formula & space group & system & lab value & functional & remark & result \\
\hline
Y$_{2}$ScInO & P4/mmm, no. 123 & Y$_{\mathrm{In}}^{0}$, 30-atom simulation cell & - & DFT (r2SCAN) & - & mean outward shift of the defect site's first shell of neighbours 0.026 Å; largest shift of a host atom 0.068 Å \\
TiCoGa2 & - & (001) film, about 9 Å thick (on the ordered crystal's own axes), with Si for the outermost Ga & - & DFT (PBEsol) & - & work function 4.64 eV \\
Pt$_{7}$Ag$_{5}$(100) & P2/m, no. 10 & 17.8 Å thick film & - & TM & doubtful: it includes the strain energy of another functional's geometry & surface energy 2.10 J/m2 \\
TaMoN(11-20) & R3m, no. 160 & 4.4 Å thick film & - & BEEF-vdW & - & density of states within about 0.2 eV of the Fermi level 0.558 states/eV per atom \\
Ti$_{2}$NbP & Cmcm, no. 63 & - & - & hybrid DFT (HSE06) & - & transverse speed of sound in a polycrystal 4.082 km/s; elastic Debye temperature 544.3 K \\
Cs$_{2}$Rb$_{2}$Na$_{4}$Se$_{3}$S & I4mm, no. 107 & - & - & hybrid DFT (HSE06) & - & calculated band gap 2.97 eV \\
VCr & - & (010) film, about 10 Å thick ({110} on the underlying cubic axes), with Fe for the outermost Cr & - & DFT (r2SCAN) & - & density of states within about 0.2 eV of the Fermi level 0.795 states/eV per atom \\
H$_{2}$I$_{3}$ & Fdd2, no. 43 & S$_{\mathrm{I}}$ (site 1 of 2), 1 of 18 replaced & - & optPBE-vdW & doubtful & density of states within about 0.4 eV of the Fermi level 0.438 states/eV per atom \\
L12 TiPd$_{3}$ & Pm-3m, no. 221 & Ni$_{\mathrm{Ti}}$, 1 of 8 replaced & - & DFT (r2SCAN) & - & spin polarisation near the Fermi level -22.53 %; net spin moment of the cell 1.498 μB; largest spin moment on one atom 1.076 μB \\
Ag$_{2}$GeO$_{3}$ & Cmc2$_{1}$, no. 36 & - & Ag2GeO3 (phase not stated): band gap = 1.8 eV & MS-PBEl & doubtful: the gap is so narrow that the bands may be crossed or inverted & calculated band gap 0.06 eV \\
SnGe$_{2}$ & I4$_{1}$/amd, no. 141 & - & - & DFT (LDA) & - & formation energy 0.06 eV/atom \\
AgAs$_{2}$ & P2$_{1}$/c, no. 14 & - & - & DFT (PBEsol) & - & bulk modulus 61 GPa \\
TbB$_{12}$ & Fm-3m, no. 225 & - & - & HISS & doubtful: the run may have ended in a false, metastable or unconverged electronic or spin state & density of states within about 0.4 eV of the Fermi level 0.189 states/eV per atom; largest spin moment on one atom 6.339 μB \\
KVS$_{2}$O$_{8}$ & C2/m, no. 12 & H$_{\mathrm{i}}^{0}$, 36-atom simulation cell & - & hybrid DFT (HSE06) & - & calculated widest gap near the Fermi level 1.285 eV; calculated gap between filled and empty levels 0.179 eV; net spin moment of the cell 7 μB; largest spin moment on one atom 2.104 μB \\
RaAs$_{2}$O$_{6}$ & P-31m, no. 162 & - & - & hybrid DFT (HSE06) & doubtful & hole mass (harmonic mean over directions) 1.784 m_e \\
VWSn(110) & I4/mmm, no. 139 & 4.5 Å thick film & - & DFT (r2SCAN) & doubtful & surface energy 1.80 J/m2 \\
Zr$_{3}$Fe(110) & P4/mmm, no. 123 & 6.8 Å thick film & - & DFT (PBEsol) & - & work function 3.90 eV \\
chalcopyrite CuAlSe2 & I-42d & C substituting for Se, 12.5% C & - & DFT (r2SCAN) & - & net spin moment of the cell 0.062 μB; largest spin moment on one atom 0.035 μB \\
Ba3Ti2S7 & I4/mmm & P substituting for S (site 3 of 3), 1 in 14 & - & r2SCAN+SOC & - & calculated gap between filled and empty levels 0.000 eV \\
BaMoF$_{6}$(11-20) & R-3m, no. 166 & 3.7 Å thick film & - & hybrid DFT (HSE06) & - & calculated band gap 2.44 eV \\
In3NP2 & Imm2 & (010) surface, 11.9 Å film & - & hybrid DFT (HSE06) & - & calculated smallest direct gap 0.706 eV \\
CsTiO6I & P312 & - & - & hybrid DFT (HSE06) & - & calculated widest gap near the Fermi level 3.706 eV; calculated gap between filled and empty levels 3.706 eV \\
Ti$_{2}$ZnAl$_{3}$(10-10) & P6$_{3}$/mmc, no. 194 & 8.9 Å thick film & - & BEEF-vdW & - & density of states within about 0.2 eV of the Fermi level 0.916 states/eV per atom \\
SrYNi$_{2}$Ge$_{4}$ & C2, no. 5 & - & - & DFT (PBEsol) & - & density of states within about 0.4 eV of the Fermi level 0.422 states/eV per atom \\
TlCdInBr6 & - & (11-20) film, about 10 Å thick, with Cl for the outermost Br & - & hybrid DFT (HSE06) & - & electron affinity 3.75 eV \\
HfTiAg$_{10}$ & I4/mmm, no. 139 & - & - & DFT (r2SCAN) & - & calculated band gap 0.00 eV \\
Fe$_{5}$CoNi$_{4}$ & P4/m, no. 83 & - & - & r2SCAN+rVV10 & - & density of states within about 0.2 eV of the Fermi level 0.739 states/eV per atom; spin polarisation near the Fermi level -65.50 %; largest spin moment on one atom 3.001 μB \\
beta′-Mg$_{9}$Si$_{5}$ & - & Co$_{\mathrm{Mg}}$ (4-fold site), 1 of 18 replaced & - & DFT (PBEsol) & - & substitution energy 0.62 eV \\
TaW$_{3}$S$_{4}$Se$_{4}$ & Cm, no. 8 & Sb$_{\mathrm{Se}}$ (site 4 of 4), 1 of 8 replaced & - & rVV10 & - & substitution energy 1.92 eV \\
AlYO3 & C2/m & - & AlYO3 (perovskite, Pnma): formation enthalpy = -1813.4 kJ/mol, or -3.7589 eV/atom (298 K) & DFT (PBEsol) & - & formation energy -3.31 eV/atom \\
Sc$_{2}$Ag$_{2}$C & R-3m, no. 166 & - & - & DFT (r2SCAN) & - & density of states within about 0.2 eV of the Fermi level 0.402 states/eV per atom \\
Cs$_{2}$CaMnF$_{6}$ & Fm-3m, no. 225 & - & - & DD-r2SCANH & - & calculated widest gap near the Fermi level 8.986 eV; calculated gap between filled and empty levels 8.986 eV; largest spin moment on one atom 4.554 μB \\